First-principles data

Task: estimate the PBE0-D3(BJ) result for the gas-phase reaction SnCl4 + HF → SnFCl3 + HCl (remark: not checked against measurements).
Answer: molar enthalpy of reaction, Δ_rH_m, at 298 K 35.5 kJ/mol and reaction entropy at 298 K and 1 bar 15 J/(mol K)

Task: estimate the PBEsol + Landauer transport result for copper substituted for silicon at the (110) twin boundary in MnP-structured NiSi (2.94 solute atoms/nm²) (remark: the same calculation in r2SCAN missed its lab check on pure metals' clean boundaries; may not be converged).
Answer: solute-induced increase in specific grain boundary resistance 0.32 fΩ m², area-normalized resistance 1.47 fΩ m², ⟨R⟩, average electron reflection probability 47.5 % and Landauer conductance per unit cross-sectional area 0.3235 ×10¹⁵ S/m²

Q: What does HSE06//r²SCAN+rVV10 give for a rearranged surface-fluorinated wz-ZnO(10-10) slab bearing F, with a further 2 F substituted for each of 4.5 O atoms per nm² (surface unit cell of 1.34 nm²) (remark: a rebuilt layer, which a real surface needn't reach)?
A: The valence band maximum of the slab's upper half relative to vacuum is -8.46 eV and the E<sub>LUMO</sub> − E<sub>vac</sub> for the upper half of the slab is -5.06 eV.

Q: What does r²SCAN+rVV10 with PBEsol's Born charges and ε∞ give for (Al + F)-doped rutile TiO<sub>2</sub> (8-f.u. cell, 1 Ti replaced with Al, 1 O replaced with F) ((101) layer lattice-matched by strain to MoO<sub>2</sub>, lowest in energy of the arrangements tried, space group P1, parent rutile cell axes, single domain under constant strain at 0 K) (remark: this method missed its lab check; functionals disagree on how polar it is; for one orientation of the dopants; the cell is polar, so this may be a frozen ferroelectric's response; r2SCAN+rVV10 missed a lab check of how strain shifts anatase's soft mode; undoped rutile TiO2 comes out much too soft)?
A: The change in out-of-plane polarization from 0 to 1 MV/cm, for the softer sign of the field is 10.88 μC/cm² and the dielectric energy storage density under 1 MV/cm perpendicular to the film for the softer field sign is 5.44 J/cm³.